ωB97X-D3(BJ) predicts that the gas-phase reaction Si(OCH3)3(CH2CH2CH3) + C6H5OH → Si(OCH3)2(OC6H5)(CH2CH2CH3) + CH3OH (second reactant: a molecular model of a phenolic hydroxyl; surface modeled: an oxidised carbon mask, or a resist) has a bond length r(Si–O) (reactant 1, reacting bond) of 1.64 Å, a Mayer bond order of the first reactant's reacting silicon–oxygen bond of 1.21, a Hirshfeld partial charge on the Si atom of the first reactant of 0.51 e, a d(H–O) of the reacting bond in the second reactant of 0.96 Å and a H–O Mayer bond order in the second reactant (reacting bond) of 0.96.

B3LYP-D4/C-PCM gives the second intermediate in the aqueous cleavage of the Si-O bond of Si(OH)2F-OSiH3 (a cluster model of SiO2) by water (helped by H2SO4) (3 further explicit waters, etchant at 1 mol/L, its parts already together, associative path; at this point: adduct) a r(Si–O_leaving) of 1.773 Å.

B3LYP-D4/C-PCM gives the second intermediate in the aqueous cleavage of the Si-O bond of Si(CH3)(OH)2-OSiH3 (a cluster model of a low-k organosilicate) by HF with H3PO4 (3 further explicit waters, etchant at 1 mol/L, its parts already together, associative path; at this point: adduct) a r(Si–O_leaving) of 2.005 Å, a Si-F bond length (entering group) of 1.695 Å and an angle between the newly formed bond and the leaving-group bond of 173 deg.

ωB97X-D3(BJ) gives the gas-phase reaction Si(CH3)3(OCH3) + Si(CH3)(OSiH3)3 → Si(CH3)4 + Si(OCH3)(OSiH3)3 (second reactant: a molecular model of a methyl; surface modeled: a low-k organosilicate) a bond length r(Si–O) (reactant 1, reacting bond) of 1.66 Å, a Mayer bond order of the first reactant's reacting silicon–oxygen bond of 1.12, a Hirshfeld partial charge on the Si atom of the first reactant of 0.43 e, a d(Si–C) of the reacting bond in the second reactant of 1.84 Å, a Si–C Mayer bond order in the second reactant (reacting bond) of 1.22 and a Hirshfeld partial charge on Si at the reaction site of the second reactant of 0.57 e.